{"compound": "HgCs₂Se", "space_group": "Fm3̄m", "method": "mBEEF", "ΔHf [eV/atom]": -0.89}
{"compound": "VTlOBr₃Cl", "space_group": "P1", "method": "r²SCAN", "remark": "doubtful: it includes the strain energy of another functional's geometry", "ΔHf [eV/atom]": -1.38}
{"compound": "Ni₂PdRu", "space_group": "P4/mmm", "method": "RPA@PBEsol", "remark": "doubtful: it includes the strain energy of another functional's geometry", "ΔHf [eV/atom]": 0.21}
{"compound": "ScRbGeBr₃Cl₃", "space_group": "P1", "method": "LDA", "remark": "doubtful: it includes the strain energy of another functional's geometry", "ΔHf [eV/atom]": -1.73}
{"compound": "PbTl₂Cl₄", "space_group": "C2/m", "method": "HSE06", "ΔHf [eV/atom]": -1.14}
{"compound": "Cu₂ZrGe", "space_group": "P6₃/mmc", "method": "MS0", "remark": "doubtful: it includes the strain energy of another functional's geometry", "ΔHf [eV/atom]": -0.42}
{"compound": "AuPb₂I₇", "space_group": "P1̄", "method": "r²SCAN", "ΔHf [eV/atom]": -0.66}
{"compound": "Zn₂ZrCd", "space_group": "P4/mmm", "method": "PET-MAD-S 1.6 (machine-learned potential)", "remark": "doubtful: it relaxed to a cell whose proportions differ from the given one's by over 8%", "ΔHf [eV/atom]": -0.17}
{"compound": "Mg2Y2Au2AgZn", "space_group": "P-4m2", "method": "r²SCAN+SOC", "ΔHf [eV/atom]": -0.60}
{"compound": "Nb2WVC4", "space_group": "Cm", "method": "r²SCAN", "ΔHf [eV/atom]": -0.21}
{"compound": "ordered SnPTe₀.₅Se₀.₅", "space_group": "Imm2", "method": "GGA-PBEsol", "ΔHf [eV/atom]": 0.07}
{"compound": "Bi₂LuLa₅O₆", "space_group": "Cm", "method": "MACE-MPA-0 (machine-learned potential)", "ΔHf [eV/atom]": -2.88}